{"compound": "gaseous CS", "system": "name: carbon monosulfide", "method": "binary-encounter-Bethe (BEB) theory on G0W0 levels//ωB97X-D3(BJ)", "remark": "not checked against measurements", "electron energy at the peak of the ionization cross section [eV]": 69}
{"compound": "gaseous Si(NEt2)(OMe)3", "system": "name: (diethylamino)trimethoxysilane", "method": "binary-encounter-Bethe (BEB) theory on G0W0 levels//ωB97X-D3(BJ)", "remark": "not checked against measurements", "electron energy at the peak of the ionization cross section [eV]": 78}
{"compound": "gaseous EtCpH", "system": "name: 1-ethylcyclopentadiene", "method": "binary-encounter-Bethe (BEB) theory on G0W0 levels//ωB97X-D3(BJ)", "remark": "not checked against measurements", "electron energy at the peak of the ionization cross section [eV]": 72}
{"compound": "gaseous InCl2(NEtMe)", "system": "name: dichloro(ethylmethylamido)indium", "method": "binary-encounter-Bethe (BEB) theory on G0W0 levels//ωB97X-D3(BJ)", "remark": "not checked against measurements", "electron energy at the peak of the ionization cross section [eV]": 74}
{"compound": "gaseous ClF3", "system": "name: chlorine trifluoride", "method": "binary-encounter-Bethe (BEB) theory on G0W0 levels//ωB97X-D3(BJ)", "remark": "not checked against measurements", "electron energy at the peak of the ionization cross section [eV]": 109}
{"compound": "gaseous SnCp(OH)", "system": "name: (cyclopentadienyl)(hydroxo)tin", "method": "binary-encounter-Bethe (BEB) theory on G0W0 levels//ωB97X-D3(BJ)", "remark": "not checked against measurements", "electron energy at the peak of the ionization cross section [eV]": 69}
{"compound": "gaseous GaH2(OSiMe3)", "system": "name: dihydrido(trimethylsiloxo)gallium", "method": "binary-encounter-Bethe (BEB) theory on G0W0 levels//ωB97X-D3(BJ)", "remark": "not checked against measurements", "electron energy at the peak of the ionization cross section [eV]": 74}
{"compound": "gaseous AlOF2", "system": "name: difluorooxoaluminium", "method": "binary-encounter-Bethe (BEB) theory on G0W0 levels//ωB97X-D3(BJ)", "remark": "not checked against measurements", "electron energy at the peak of the ionization cross section [eV]": 104}
{"compound": "gaseous Al(CF3)", "system": "name: (trifluoromethyl)aluminium", "method": "binary-encounter-Bethe (BEB) theory on G0W0 levels//ωB97X-D3(BJ)", "remark": "not checked against measurements", "electron energy at the peak of the ionization cross section [eV]": 92}
{"compound": "gaseous SnFI2", "system": "name: fluorodiiodotin", "method": "binary-encounter-Bethe (BEB) theory on G0W0 levels//ωB97X-D3(BJ)", "remark": "not checked against measurements", "electron energy at the peak of the ionization cross section [eV]": 59}
{"compound": "gaseous SnH3(SiMe3)", "system": "name: trihydrido(trimethylsilyl)tin", "method": "binary-encounter-Bethe (BEB) theory on G0W0 levels//ωB97X-D3(BJ)", "remark": "not checked against measurements", "electron energy at the peak of the ionization cross section [eV]": 63}
{"compound": "gaseous GaMe2(NHMe)", "system": "name: dimethyl(methylamido)gallium", "method": "binary-encounter-Bethe (BEB) theory on G0W0 levels//ωB97X-D3(BJ)", "remark": "not checked against measurements", "electron energy at the peak of the ionization cross section [eV]": 74}
{"compound": "gaseous MgCl(NMe2)", "system": "name: chloro(dimethylamido)magnesium", "method": "binary-encounter-Bethe (BEB) theory on G0W0 levels//ωB97X-D3(BJ)", "remark": "not checked against measurements", "electron energy at the peak of the ionization cross section [eV]": 68}
{"compound": "gaseous AsN", "system": "name: arsenic mononitride", "method": "binary-encounter-Bethe (BEB) theory on G0W0 levels//ωB97X-D3(BJ)", "remark": "not checked against measurements", "electron energy at the peak of the ionization cross section [eV]": 68}
{"compound": "gaseous GaMeF", "system": "name: fluoro(methyl)gallium", "method": "binary-encounter-Bethe (BEB) theory on G0W0 levels//ωB97X-D3(BJ)", "remark": "not checked against measurements", "electron energy at the peak of the ionization cross section [eV]": 86}
{"compound": "gaseous [InH3]2", "system": "name: indium trihydride dimer", "method": "binary-encounter-Bethe (BEB) theory on G0W0 levels//ωB97X-D3(BJ)", "remark": "not checked against measurements", "electron energy at the peak of the ionization cross section [eV]": 72}
{"compound": "gaseous InBr3(SMe2)", "system": "name: tribromo(dimethyl sulfide)indium", "method": "binary-encounter-Bethe (BEB) theory on G0W0 levels//ωB97X-D3(BJ)", "remark": "not checked against measurements", "electron energy at the peak of the ionization cross section [eV]": 65}
{"compound": "gaseous NiI", "system": "name: nickel monoiodide", "method": "binary-encounter-Bethe (BEB) theory on Hartree-Fock orbitals with an ωB97M-V threshold", "remark": "not checked against measurements; its ionization threshold is unsure", "electron energy at the peak of the ionization cross section [eV]": 62}
{"compound": "gaseous Al(allyl)", "system": "name: (allyl)aluminium", "method": "binary-encounter-Bethe (BEB) theory on G0W0 levels//ωB97X-D3(BJ)", "remark": "not checked against measurements", "electron energy at the peak of the ionization cross section [eV]": 60}
{"compound": "gaseous CFBr2", "system": "name: dibromofluoromethyl radical", "method": "binary-encounter-Bethe (BEB) theory on G0W0 levels//ωB97X-D3(BJ)", "remark": "not checked against measurements", "electron energy at the peak of the ionization cross section [eV]": 72}
{"compound": "gaseous Mg(EtCp)(OH)", "system": "name: (ethylcyclopentadienyl)(hydroxo)magnesium", "method": "binary-encounter-Bethe (BEB) theory on G0W0 levels//ωB97X-D3(BJ)", "remark": "not checked against measurements", "electron energy at the peak of the ionization cross section [eV]": 72}
{"compound": "gaseous C2H5I", "system": "name: iodoethane", "method": "binary-encounter-Bethe (BEB) theory on G0W0 levels//ωB97X-D3(BJ)", "remark": "not checked against measurements", "electron energy at the peak of the ionization cross section [eV]": 62}
{"compound": "gaseous SiMe2(NC4H8)", "system": "name: dimethyl(pyrrolidino)silicon", "method": "binary-encounter-Bethe (BEB) theory on G0W0 levels//ωB97X-D3(BJ)", "remark": "not checked against measurements", "electron energy at the peak of the ionization cross section [eV]": 70}
{"compound": "gaseous Ga(vinyl)2", "system": "name: divinylgallium", "method": "binary-encounter-Bethe (BEB) theory on G0W0 levels//ωB97X-D3(BJ)", "remark": "not checked against measurements", "electron energy at the peak of the ionization cross section [eV]": 70}
{"compound": "gaseous Si(vinyl)2", "system": "name: divinylsilicon", "method": "binary-encounter-Bethe (BEB) theory on G0W0 levels//ωB97X-D3(BJ)", "remark": "not checked against measurements", "electron energy at the peak of the ionization cross section [eV]": 64}
{"compound": "gaseous SeBr2", "system": "name: selenium dibromide", "method": "binary-encounter-Bethe (BEB) theory on G0W0 levels//ωB97X-D3(BJ)", "remark": "not checked against measurements", "electron energy at the peak of the ionization cross section [eV]": 59}
{"compound": "gaseous Ga(O2CH)3", "system": "name: tris(formato)gallium", "method": "binary-encounter-Bethe (BEB) theory on G0W0 levels//ωB97X-D3(BJ)", "remark": "not checked against measurements", "electron energy at the peak of the ionization cross section [eV]": 97}
{"compound": "gaseous ZnCl(iPr-amd)", "system": "name: chloro(N,N'-diisopropylacetamidinato)zinc", "method": "binary-encounter-Bethe (BEB) theory on G0W0 levels//ωB97X-D3(BJ)", "remark": "not checked against measurements", "electron energy at the peak of the ionization cross section [eV]": 78}
{"compound": "gaseous AlCl2(NH3)", "system": "name: amminedichloroaluminium", "method": "binary-encounter-Bethe (BEB) theory on G0W0 levels//ωB97X-D3(BJ)", "remark": "not checked against measurements", "electron energy at the peak of the ionization cross section [eV]": 64}
{"compound": "gaseous Bi(NMe2)2", "system": "name: bis(dimethylamido)bismuth", "method": "binary-encounter-Bethe (BEB) theory on G0W0 levels//ωB97X-D3(BJ)", "remark": "not checked against measurements", "electron energy at the peak of the ionization cross section [eV]": 68}
{"compound": "gaseous ZnCp2", "system": "name: bis(cyclopentadienyl)zinc", "method": "binary-encounter-Bethe (BEB) theory on G0W0 levels//ωB97X-D3(BJ)", "remark": "not checked against measurements", "electron energy at the peak of the ionization cross section [eV]": 75}
{"compound": "gaseous PO", "system": "name: phosphorus monoxide", "method": "binary-encounter-Bethe (BEB) theory on G0W0 levels//ωB97X-D3(BJ)", "remark": "not checked against measurements", "electron energy at the peak of the ionization cross section [eV]": 76}